Calculated properties

r²SCAN+rVV10 run on Tl2AgGaF6 in Fm-3m finished: bulk modulus = 66 GPa